Computed values

At the PBEsol0 level, In₆PAs₅ (P3m1) shows a calculated largest eigenvalue gap in the neighborhood of the Fermi level of 1.000 eV and a calculated HOMO-LUMO gap of 1.000 eV.

According to DFT (r2SCAN), the neutral O self-interstitial (Oᵢ) in WSrO₄ (C2/c) (24-atom cell) has a calculated largest eigenvalue gap in the neighborhood of the Fermi level of 4.301 eV and a calculated HOMO-LUMO gap of 4.301 eV.